DFT results

## Lu3HfV3OsB16 (Pm, monoclinic)
HSE results
largest atom-resolved magnetic moment: 1.01 Bohr magnetons
μ0M: 0.04 T